Computed values

We ran HSE06 on a neutral indium-on-aluminum antisite (InAl) (site 2 of 3) in Sc2InAl3N6 (scandium indium aluminum nitride) (Cm, No. 8) (36-atom simulation cell) and found that its calculated largest energy gap near the Fermi level is 3.083 eV and its calculated HOMO-LUMO gap is 3.083 eV.
We ran PBE0@PBE on Na12O4BrClI2 (I4/mmm, No. 139) and found that its calculated band gap is 4.15 eV.
When In3GaSe2S2 (P3m1) is calculated with HSE06@PBE, the calculated largest energy gap near the Fermi level is 1.349 eV and the calculated HOMO-LUMO gap is 1.349 eV.
When ScAl5In2N8 (P2/m) is calculated with PBEsol, the cell volume per atom is 9.7 Å3/atom.
We ran r²SCAN on nitrogen substituting for oxygen (NO) (next to 2 Ru) in Sr2TiRuO6 (strontium titanium ruthenium oxide) (P4/mmm, No. 123) (16.7% N doping) and found that its electronic density of states near the Fermi level (within about 0.4 eV) is 0.207 states/eV per atom, its DOS spin polarization near E_F is -27.28 %, its total magnetization of the cell is 0.562 Bohr magnetons and its largest on-site spin moment is 0.306 Bohr magnetons.
When a neutral missing sodium atom (VNa) (4-fold site) in disodium sulfate (Na2SO4) (Cmcm, No. 63) (pure-element reservoirs, 28-atom supercell) is calculated with RPBE (remark: doubtful: it includes the strain energy of another functional's geometry), the E_form is 4.54 eV.
When an isolated sheet of In5GaTe5Se is calculated with AM05 (remark: doubtful), the electron affinity is 4.10 eV.
We ran r²SCAN on the (11-20) surface of TiWTaC3 (titanium tungsten tantalum carbide) (P3m1, No. 156) (9.2 Å thin film) and found that its electron work function is 4.04 eV.
We ran HSE03 on Ge2Sb2S5 (Cm, No. 8) and found that its calculated band gap is 0.35 eV.
We ran PBE0@PBE on an isolated sheet of CdPbO2 (cadmium lead oxide) (P4mm, No. 99) (4-layer stack) (remark: doubtful) and found that its electron affinity is 2.16 eV.
When the (100) surface of CdMnS2 (cadmium manganese sulfide) (Pmn21, No. 31) (6.1 Å thin film) is calculated with PBEsol, the net spin moment is 1.25 Bohr magnetons per atom.
In the lab, ZnS (P63mc) shows a band gap of 3.85 eV (4H). We ran HSEsol on 4H-zinc monosulfide and found that its calculated band gap is 3.12 eV.
We ran optB88-vdW on a sheet of SnGe3S2Se2 (Pm) (1 layer) (remark: doubtful: it includes the strain energy of another functional's geometry) and found that its E_f is -0.27 eV/atom.
We ran PBE on Pt6GaSn intermetallic (P4/mmm, No. 123) and found that its cell volume per atom is 16.0 Å3/atom.
We ran MACE-MPA-0 (machine-learned potential) on a sheet of FeNbSe4 (Cm) (5 layers) (remark: doubtful: it includes the strain energy of another functional's geometry) and found that its cleaving energy is -0.03 J/m2.
We ran r²SCAN+rVV10 on the (110) surface of vanadium(III) nitride (VN) (F-43m, No. 216) (10.8 Å thin film) and found that its electronic density of states near the Fermi level (within about 0.2 eV) is 0.737 states/eV per atom.
When a neutral native oxygen interstitial (O_i) in Mg2SnSiO6 (R3, No. 146) (40-atom simulation cell) is calculated with PBEsol, the largest displacement magnitude among host-lattice atoms is 0.696 Å.
When the (110) surface of RuIrCo3 intermetallic (I4mm, No. 107) (7.4 Å thin film) is calculated with PBEsol, the average distance from each atom to its closest neighbor is 2.391 Å, the film thickness (nucleus to nucleus) is 5.556 Å and the shortest interatomic distance is 2.317 Å.
We ran PBEsol on MnFe2Ni5 (Cmmm) and found that its unit-cell edge length a is 4.963 Å, its b-axis length is 6.984 Å and its lattice constant c is 4.985 Å.
We ran PBE on Zn substituting for Hg (site 2 of 2) in a sheet of Hg6Si2O7 (16.7% Zn) and found that its vertical height h between the lowest and highest atoms is 4.451 Å, its average nearest-neighbor distance at the doped site is 1.881 Å and its ΔA_atom/A_atom is -4.519 %.
When the In2AlAs2Sb (11-20) surface (P3m1, No. 156) (6.5 Å thin film) is calculated with MACE-MPA-0 (machine-learned potential), the γ_surf is 0.48 J/m2.
We ran HSE06@PBE on the PbSiC2 (11-20) surface (R3m, No. 160) (6.8 Å thin film) (remark: doubtful: the step to a band edge, which was taken from another method's bands, may not hold here) and found that its VBM depth below vacuum is 3.89 eV.
When an isolated sheet of MoSTe (R3m, No. 160) (2-layer stack) is calculated with SevenNet-l3i5+D3(BJ) (machine-learned potential), the cleaving energy is 0.59 J/m2.
When a sheet of HfSeTe (P3m1) (4 layers) is calculated with LDA (VWN), the calculated band gap is 0.00 eV.
We ran PBE on the In3Ga2As3Sb2 (11-20) surface (R3m, No. 160) (6.6 Å thin film) and found that its average distance from each atom to its closest neighbor is 2.616 Å, its film thickness (nucleus to nucleus) is 5.345 Å and its shortest interatomic distance is 2.455 Å.
We ran PBEsol on nitrogen substituting for oxygen (NO) in xenotime yttrium(III) phosphate (I41/amd, No. 141) (1 of 24 replaced) and found that its total magnetization of the cell is 1 Bohr magnetons and its largest on-site spin moment is 0.447 Bohr magnetons.
When MgCdIn4O8 (magnesium cadmium indium oxide) (F-43m, No. 216) is calculated with PBE, the cell volume per atom is 13.9 Å3/atom.
We ran rev-vdW-DF2 on Cd3Br4Cl2 (P-1) and found that its E_f is -1.13 eV/atom.
We ran PBE on the rutile iridium(IV) oxide (110) surface (6.3 Å thin film) and found that its electron work function is 5.80 eV.
We ran PBE+D3(BJ) on chlorine substituting for sulfur (ClS) (site 1 of 3) in Zr2S3Te (P3m1, No. 156) (ε_biaxial = +3%, strain plane (0001) in the ordered-cell basis, doping level 1/12) (remark: doubtful: the average over energy may be far from the value at the Fermi level itself, and can even change the other way) and found that its electronic density of states near the Fermi level (within about 0.4 eV) is 0.493 states/eV per atom.
We ran PET-MAD-S 1.6 (machine-learned potential) on the (010) surface of hafnium zirconate (HfZrO4) (P21/m, No. 11) (3.6 Å thin film) and found that its γ_surf is 1.10 J/m2.
Measurements on the (110) surface of GaAs (F-43m) find a surface energy of 0.76 J/m² (single crystal, (110) face, double cantilever beam). We ran r²SCAN on the zincblende gallium monoarsenide (110) surface (F-43m, No. 216) (14.2 Å thin film) (remark: doubtful: it includes the strain energy of another functional's geometry) and found that its γ_surf is 0.72 J/m2.